DFT results

crystal  method  remark  result
YRh5 contact to AlGaN2(0001)  r2SCAN with HSE06 band edges  this method failed its lab check  electron barrier height 2.20 eV; hole barrier height 1.98 eV
P63/mmc C(0001) on Pm-3m LaAlO3(110)  r2SCAN+rVV10  this method failed a lab check: work of separation  interface separation energy 0.35 J/m²
R3m Sb2TeSe2(0001) on Fm-3m HfO2(111)  r2SCAN+rVV10 with HSE06 band edges  -  barrier height for holes going from the film to the substrate 2.88 eV; barrier height for electrons going from the substrate to the film -2.05 eV
Nb(100) [Im-3m] grown on Lu2Ti2O7(100) [Fd-3m]  r2SCAN+rVV10  this method failed a lab check: work of separation  interface separation energy 1.89 J/m²
monolayer InSe on TiN(100)  r2SCAN+rVV10  -  unrelaxed W_sep 0.553 J/m²; interlayer spacing at the contact 3.034 Å; WF of the contact 2.859 eV; ΔE_vac on adding the sheet 1.167 eV
Ti(0001)/TiS3 monolayer contact  r2SCAN+rVV10 with HSE06 band edges  the sheet didn't stay whole; this method failed a lab check: a barrier's change between two contacts, against spectra  electron barrier height -0.01 eV; hole barrier height 1.126 eV
BaGeF6(10-10) [R-3m] grown on Na4OI2(001) [I4/mmm]  r2SCAN+rVV10  -  interface separation energy 0.19 J/m²; shortest nearest-neighbor distance across the interface 2.37 Å; interface dipole potential step ΔV -0.01 eV
YCrO3(100) [Pnma] grown on Te(10-10) [P3_121]  r2SCAN+rVV10  -  interface separation energy 0.50 J/m²; shortest nearest-neighbor distance across the interface 2.50 Å; interface dipole potential step ΔV -0.03 eV